Simulation summary

Formula & Case & Theory & Remark & XPS chemical shift of Y 3d5/2 from the substrate component [eV] \\
\hline
hydroxylated bixbyite Y2O3(111), with 3.1 bridging OH per nm² & surface Y atom (bonded to 5 O, and to Cl of the adsorbate; 1.2 Å below the adsorbate-free surface's top heavy atom) beside reacted MoO2Cl2 (split into ClMoO2 (on O and Y) and Cl (on Y)), coverage 0.52 per nm² & PBEsol ΔSCF on r2SCAN+rVV10 geometries & its lab check passed, but had no case like this; other products may be lower; less sure for a transition metal in a compound & 0.10 \\